DFT results

Q: What does r2SCAN+rVV10 give for Zr(NEtMe)4 adsorbed on amorphous SiO2 with 4.1 Si-CH3 per nm² (undissociated, 0.69 molecules/nm²) (remark: one small patch, and a learned potential made the glass)?
A: The shortest nonbonded distance from adsorbate Zr to surface H is 3.41 Å and the largest change in Zr-N bond length on adsorption is -0.010 Å.